r2SCAN+U shifted to the HSE06 gap gives BaMnWO6 (P312) an ordinary-ray index of refraction at a wavelength of 589 nm of 2.22 and a RI at 589 nm (along c) of 2.07.
r2SCAN+rVV10 shifted to the HSE06 gap predicts that Li<sub>2</sub>CaZrCl<sub>8</sub> (#2) has a refractive index at 589 nm in a direction 47° from the b axis of 1.76, a n at 589 nm along the indicatrix axis 26° from the crystallographic c axis of 1.80 and a real part of the refractive index at 589 nm with the electric field 35° off the a axis of 1.83.
r2SCAN+rVV10 shifted to the HSE06 gap gives C20H18B2N2O12 (P-1) a refractive index at 589 nm in a direction 47° from the b axis of 1.48, a n at 589 nm along the indicatrix axis 22° from the crystallographic c axis of 1.93 and an index of refraction at 589 nm along another principal axis inclined at 47° to b of 1.95.
r2SCAN shifted to the HSE06 gap predicts that copper(II) phosphate (Cu<sub>3</sub>(PO<sub>4</sub>)<sub>2</sub>) (#146) has an ordinary-ray index of refraction at a wavelength of 589 nm of 1.90 and a RI at 589 nm (along c) of 1.95.
r2SCAN+rVV10 shifted to the HSE06 gap predicts that KHF (#12) has a n at 589 nm along the indicatrix axis 28° from the crystallographic c axis of 1.35, a b-axis refractive index at 589 nm of 1.35 and a real part of the refractive index at 589 nm with the electric field 27° off the a axis of 1.39.
r2SCAN+rVV10 shifted to the HSE06 gap predicts that Ba<sub>3</sub>In<sub>2</sub>As<sub>4</sub> (#15) has a n at 589 nm along the indicatrix axis 24° from the crystallographic c axis of 3.79, a b-axis refractive index at 589 nm of 4.28 and a real part of the refractive index at 589 nm with the electric field 24° off the a axis of 4.26.
r2SCAN shifted to the HSE06 gap gives KTlSiF6 (P312) an ordinary-ray index of refraction at a wavelength of 589 nm of 1.48 and a RI at 589 nm (along c) of 1.47.
r2SCAN shifted to the HSE06 gap predicts that NbP<sub>3</sub>O<sub>9</sub> (#9) has a b-axis refractive index at 589 nm of 1.74, a n at 589 nm along the indicatrix axis 6° from the crystallographic c axis of 1.81 and a refractive index nearly perpendicular to (100) at a wavelength of 589 nm of 2.01.
r2SCAN+rVV10 shifted to the HSE06 gap gives C<sub>8</sub>H<sub>14</sub>CuN<sub>4</sub>O<sub>8</sub> (#14) a n at 589 nm along the indicatrix axis 47° from the crystallographic c axis of 1.47, a b-axis refractive index at 589 nm of 1.69 and a real part of the refractive index at 589 nm with the electric field 29° off the a axis of 1.75.
r2SCAN+rVV10 shifted to the HSE06 gap gives GaSn<sub>4</sub>Sb<sub>5</sub> (#160) an ordinary-ray index of refraction at a wavelength of 589 nm of 4.31 and a RI at 589 nm (along c) of 3.81.
r2SCAN shifted to the HSE06 gap gives alpha-uranium oxytetrafluoride an ordinary-ray index of refraction at a wavelength of 589 nm of 1.67 and a RI at 589 nm (along c) of 1.72.
r2SCAN+U shifted to the HSE06 gap predicts that AgCrF<sub>6</sub> (#2) has a refractive index at 589 nm in a direction 54° from the b axis of 1.98, a n at 589 nm along the indicatrix axis 39° from the crystallographic c axis of 2.11 and a real part of the refractive index at 589 nm with the electric field 50° off the a axis of 2.27.